Calculated properties

## MoSSe, atomically thin sheet, on the lattice of GeSSe
r²SCAN results
remark: doubtful
density of states N(E) averaged over approximately E_F ± 0.2 eV: 0.377 states/eV per atom